First-principles data

AsH3 on the hydroxylated (0001) surface of hexagonal La2O3 carrying 10.0 OH groups per nm², molecularly adsorbed at 0.83 per nm² by HSE06-D3//r2SCAN+rVV10 (remark: not checked against measurements; one of several forms of this termination; the surface is metastable, as it has a lower form; a bond of the surface opens) => adsorption energy (negative if bound) -0.52 eV
Sc(MeCp)3 adsorbed on Al/Sc-terminated Al3Sc(111) precovered with 6.9 CH3 per nm², simulation cell of 2.03 nm² in the surface plane by r2SCAN+rVV10//rev-vdW-DF2 (remark: the same calculation in rev-vdW-DF2 missed its lab check on clean surfaces) => adsorption energy (negative if bound) -0.63 eV
N2 on fluorinated bixbyite Y2O3(111) (3.1 bridging F/nm²), molecularly adsorbed at 0.52 per nm² by ωB97M-V//r2SCAN+rVV10 (remark: not checked against measurements) => adsorption energy (negative if bound) -0.29 eV
Ru(EtCp)2 adsorbed on bare Al(111), coverage 0.91 per nm², intact by r2SCAN+rVV10 (remark: this method missed its lab check) => adsorption energy (negative if bound) -0.72 eV
atomic F on Al–Ir-terminated IrAl(110) in the presence of 15.6 adsorbed Al per nm², simulation cell of 1.02 nm² in the surface plane by optB88-vdW//rev-vdW-DF2 (remark: the same calculation in rev-vdW-DF2 missed its lab check on clean surfaces; the surface itself rearranges) => adsorption energy (negative if bound) -5.60 eV, change in adsorption energy from the clean surface (positive if weaker) -1.01 eV
OH adsorbate on an AlN(10-10) slab whose top Al each carry one F and whose top N each carry one H, molecularly adsorbed at 1.08 per nm² by HSE06-D3//r2SCAN+rVV10 (remark: not checked against measurements; a bond of the surface opens) => adsorption energy (negative if bound) -0.50 eV
Si2H6 adsorbate on the Ni/Si-terminated NiSi(111) surface carrying 1.9 C2H5C5H4 per nm², simulation cell of 1.54 nm² in the surface plane by rev-vdW-DF2 (remark: this method missed its lab check on clean surfaces) => adsorption energy (negative if bound) -0.46 eV
NO adsorbed on Si-terminated HfSi(210) (axes b < c < a) by r2SCAN+rVV10//rev-vdW-DF2 (remark: the same calculation in rev-vdW-DF2 missed its lab check) => adsorption energy (negative if bound) -3.39 eV, formation energy (against NH3(g), H2O(g) and H2(g)) 1.07 eV
SiH3CH3 on Si-terminated TaSi2(10-12) with 9.2 Cl atoms per nm² preadsorbed, simulation cell of 1.53 nm² in the surface plane by optB88-vdW//rev-vdW-DF2 (remark: the same calculation in rev-vdW-DF2 missed its lab check on clean surfaces; the surface itself rearranges; the layer has a lower arrangement that the search missed; may include a further rebuilding of the surface; the layer is metastable) => adsorption energy (negative if bound) -0.36 eV
4-hydroxypent-3-en-2-one (acetylacetone enol) adsorbed on the bare ZrN (100) facet, molecularly adsorbed at 0.73 per nm² by r2SCAN+rVV10 (remark: this method missed its lab check) => adsorption energy (negative if bound) -3.19 eV
SiH2(NHtBu)2 adsorbed on Si(100)-(2×1), with one NH2 and one H on each dimer, and every NH2 on the same side of the row, coverage 0.42 per nm², intact by r2SCAN+rVV10 (remark: not checked against measurements) => adsorption energy (negative if bound) -0.67 eV
SiH3Cl on Si-terminated NiSi2(111) with 7.8 preadsorbed CO per nm², simulation cell of 1.15 nm² in the surface plane by optB88-vdW//rev-vdW-DF2 (remark: the same calculation in rev-vdW-DF2 missed its lab check on clean surfaces; the surface itself rearranges; the layer rearranges into a lower form than its reference; an adsorbed state may be short-lived; the layer has a lower arrangement that the search missed; the layer is metastable) => adsorption energy (negative if bound) -0.49 eV, change in adsorption energy from the clean surface (positive if weaker) -0.13 eV
HCHO adsorbed on Ru(0001) precovered with 1.3 dmpd per nm², 1.59 nm² cell, dmpd: 2,4-dimethylpentadienyl by r2SCAN+rVV10//rev-vdW-DF2 (remark: the same calculation in rev-vdW-DF2 missed its lab check on clean surfaces) => adsorption energy (negative if bound) -1.68 eV
BCl3 adsorbed on the (10-10) face of β-Si3N4 carrying 4.5 × 10¹⁴ cm⁻² NH2 and 4.5 × 10¹⁴ cm⁻² NH, molecularly adsorbed at 0.76 per nm² by ωB97M-V//r2SCAN+rVV10 (remark: not checked against measurements) => adsorption energy (negative if bound) -1.84 eV
Si2Cl6 on fluorinated bixbyite In2O3(111) (3.4 bridging F/nm²), molecularly adsorbed at 0.56 per nm² by HSE06-D3//r2SCAN+rVV10 (remark: not checked against measurements; at best metastable, as a reacted form is lower in r2SCAN+rVV10; a bond of the surface opens) => adsorption energy (negative if bound) -1.61 eV
MoCl5 adsorbed on Ge(100)-(2×1), with one H on each dimer atom, coverage 0.78 per nm², intact by RPBE-D3//r2SCAN+rVV10 (remark: not checked against measurements; the gap nearly closes, so it's sensitive to the cell and method) => adsorption energy (negative if bound) -0.98 eV
Rh(MeCp)(chd) adsorbed on Rh(111) precovered with 5.7 NH per nm², 1.57 nm² cell, chd: 1,3-cyclohexadiene by optB88-vdW//rev-vdW-DF2 (remark: the same calculation in rev-vdW-DF2 missed its lab check on clean surfaces) => adsorption energy (negative if bound) -1.03 eV
CH3F on η2-CuAl(001), Al/Cu termination, axes chosen so that b < c < a by RPBE//rev-vdW-DF2 (remark: the same calculation in rev-vdW-DF2 missed its lab check) => adsorption energy (negative if bound) 0.02 eV, formation energy (against CH4(g), HF(g) and H2(g)) 1.23 eV
InMe3 adsorbed on InP(100)-(2×2), ending in P dimers with one H each, molecularly adsorbed at 0.72 per nm² by RPBE-D3//r2SCAN+rVV10 (remark: not checked against measurements; at best metastable, as a reacted form is lower in r2SCAN+rVV10) => adsorption energy (negative if bound) -0.84 eV
O3 adsorption complex on hydroxylated α-Al2O3(1-102) (4.1 terminal OH/nm², 4.1 bridging OH/nm²), molecularly adsorbed at 0.82 per nm² by r2SCAN+rVV10 (remark: not checked against measurements) => adsorption energy (negative if bound) -1.06 eV
I-precovered Mo(321) (6.3 I per nm²) with adsorbed H2O, simulation cell of 1.11 nm² in the surface plane by r2SCAN+rVV10//rev-vdW-DF2 (remark: the same calculation in rev-vdW-DF2 missed its lab check on clean surfaces) => adsorption energy (negative if bound) -0.76 eV, change in adsorption energy from the clean surface (positive if weaker) 0.21 eV
Al(CH3)Cl2/Co(0001) adsorption system by optB88-vdW//rev-vdW-DF2 (remark: the same calculation in rev-vdW-DF2 missed its lab check; a bond is so stretched that an adsorbate may be little more than its pieces; some starts fell apart, so it may be short-lived) => adsorption energy (negative if bound) -1.79 eV, formation energy (against Al(s), CH4(g), HCl(g) and H2(g)) -3.57 eV
Si3H8 adsorbed on Si-terminated PtSi(011) (axes b < a < c) precovered with 4.4 PF3 per nm², 1.58 nm² cell by rev-vdW-DF2 (remark: this method missed its lab check on clean surfaces; the layer has a lower arrangement that the search missed; the search may have missed a lower arrangement of the layer) => adsorption energy (negative if bound) -0.51 eV, change in adsorption energy from the clean surface (positive if weaker) -0.03 eV
RuCl2(CO)3 adsorbate on the Al/Ru-terminated RuAl(110) facet by r2SCAN+rVV10//rev-vdW-DF2 (remark: the same calculation in rev-vdW-DF2 missed its lab check; the slab's lower magnetic state isn't used) => adsorption energy (negative if bound) -5.56 eV, formation energy (against Ru(s), CH4(g), H2O(g), HCl(g) and H2(g)) 1.23 eV
CO adsorbed on Al-terminated D023-ZrAl3(110) by optB88-vdW//rev-vdW-DF2 (remark: the same calculation in rev-vdW-DF2 missed its lab check) => adsorption energy (negative if bound) -1.03 eV, formation energy (against CH4(g), H2O(g) and H2(g)) 1.60 eV
Si2Cl6/chlorinated rutile-TiO2(110) (Cl_t 2.6 nm⁻², Cl_br 2.6 nm⁻²), molecularly adsorbed at 0.87 per nm² by RPBE-D3//r2SCAN+rVV10 (remark: not checked against measurements; depends on the slab's thickness) => adsorption energy (negative if bound) -0.59 eV
Si2H6 adsorbed on Si-terminated tetragonal WSi2(112) precovered with 6.4 Br per nm², 1.24 nm² cell by optB88-vdW//rev-vdW-DF2 (remark: the same calculation in rev-vdW-DF2 missed its lab check on clean surfaces; the surface itself rearranges; the layer has a lower arrangement that the search missed) => adsorption energy (negative if bound) -0.47 eV, change in adsorption energy from the clean surface (positive if weaker) 0.00 eV
CuI on Al-terminated theta-phase CuAl2(001) with a preadsorbed copper density of 21.9 × 10¹⁴ atoms/cm², simulation cell of 1.46 nm² in the surface plane by optB88-vdW//rev-vdW-DF2 (remark: the same calculation in rev-vdW-DF2 missed its lab check on clean surfaces; the surface itself rearranges; the layer rearranges into a lower form than its reference; an adsorbed state may be short-lived; it may split as it lands; the layer has a lower arrangement that the search missed; the layer is metastable) => adsorption energy (negative if bound) -3.22 eV
CH3CHCHN(CH3)CH3/Ni2Al3(10-11) (Al-terminated) by optB88-vdW//rev-vdW-DF2 (remark: the same calculation in rev-vdW-DF2 missed its lab check) => adsorption energy (negative if bound) -2.30 eV, formation energy (against CH4(g), NH3(g) and H2(g)) 2.66 eV
CH3 on the Al/Co-terminated (110) surface of CoAl at an initial AlCl coverage of 4.4 nm⁻², simulation cell of 0.91 nm² in the surface plane by optB88-vdW//rev-vdW-DF2 (remark: the same calculation in rev-vdW-DF2 missed its lab check on clean surfaces) => adsorption energy (negative if bound) -2.20 eV, change in adsorption energy from the clean surface (positive if weaker) -0.02 eV
hexafluorobutadiene adsorbed on Si0.5Ge0.5(100)-(2×1), with one Cl on each dimer atom, molecularly adsorbed at 0.82 per nm² by RPBE-D3//r2SCAN+rVV10 (remark: not checked against measurements; one random arrangement of the alloy) => adsorption energy (negative if bound) -0.21 eV
HCl on the Co/Si-terminated (100) surface of CoSi at an initial H coverage of 15.4 atoms nm⁻², simulation cell of 1.17 nm² in the surface plane by optB88-vdW//rev-vdW-DF2 (remark: the same calculation in rev-vdW-DF2 missed its lab check on clean surfaces) => adsorption energy (negative if bound) -0.33 eV